First-principles data

When Lu2NbO8Ta (No. 71) is calculated with HSE06@PBE, the calculated band-gap energy is 4.41 eV.
When BaNbO6SrTi (No. 99) (under biaxial strain of +2.4% in the (001) plane) is calculated with PBEsol, the calculated band-gap energy is 0.00 eV.
When defect chalcopyrite CdGa2Te4 (under biaxial strain of -1% in the (100) plane) is calculated with PW91, the calculated band-gap energy is 1.19 eV.
When ScZnAlC2 (P-4m2) (at 8 GPa) is calculated with HSE06, the calculated band-gap energy is 1.38 eV.
When rock-salt PbTe is calculated with GW (G0W0 from LDA), the calculated band-gap energy is 1.08 eV. In the lab, it shows a band gap of 0.29 eV (bulk).
We ran optB86b-vdW on HfSi4V2Zr (No. 47) and found that its calculated band-gap energy is 0.00 eV.
We ran HSEsol on CdCsF3 (No. 221) and found that its calculated band-gap energy is 5.38 eV.
We ran PBEsol+D3(BJ) on AlAs3In2SbTl (No. 8) and found that its calculated band-gap energy is 0.00 eV.